With r2SCAN with a full core hole, we obtain for an O atom (neighbours Ga at 1.82 Å (which has 4 O), In at 2.08 Å (5 O), In at 2.18 Å (5 O)) in amorphous InGaZnO4 of low density (4.75 g/cm³) (defect-free, quenched sample 1, 1 eV broadening, energy scale calibrated to ZnO's measured peak) (remark: such values missed their lab check; a learned potential made the glass) an energy of the 5th of 5 peaks in the oxygen K-edge X-ray absorption spectrum of 542.6 eV.